Computed values

| crystal | symmetry | case | functional | MLIP molecular adsorption energy of H2 (MLIP-relaxed structures) [eV] |
|---|---|---|---|---|
| CoIrN4I3 | Cmmm, orthorhombic | (010)-oriented surface | PET-MAD | -0.06 |
| Mo2AuN | R-3m, rhombohedral | (0001)-oriented surface | PET-MAD | -0.29 |
| TiSi2-type titanium digermanide | - | (311)-oriented surface | PET-MAD | -0.51 |
| W6TeBr3Cl7 | R32, rhombohedral | (01-12)-oriented surface | PET-MAD | -0.34 |